Formula  Space group  Case  Method  Remark  Result
ordered Rb$_{0.5}$Li$_{0.5}$BiO$_{2}$  C2  -  HSE06@PBE  -  theoretical minimum direct energy gap 3.380 eV
LaYAl2O6  P4/mmm  at 5 GPa  PBE  -  theoretical band-gap energy 3.23 eV
Sc$_{3}$Ga$_{2}$AlN$_{6}$  P3m1  -  PBE  doubtful  harmonic average of the effective mass of holes over crystal directions 6.155 m_0
Pb2FeAsO6  Fm-3m  at 5 GPa  PW91  -  magnetic moment per atom 0.50 μB per atom